Simulation summary

Crystal; Symmetry; System; Theory; Result; expt.
L12 Ni3Fe; Pm-3m; -; PBEsol; magnetic moment 1.18 μB per atom; saturation moment per atom 1.2 μB (Cu3Au type, 0 K, ordered state)
monoclinic Al3Te2Se2; C2/m, monoclinic; +1.5% biaxial strain in the (100) plane; HSE06; atomic volume 23.9 Å^3/atom; -